Simulation summary

Within r2SCAN, Au(Al) in ordered Ga₀.₇₅Al₀.₂₅P (space group P4̄3m) (chemically ordered alloy) is found to have a net atomic charge of Au from Bader analysis, defect charge state -1 of -0.19 e and a net atomic charge of Au from Bader analysis, defect charge state -2 of -0.27 e.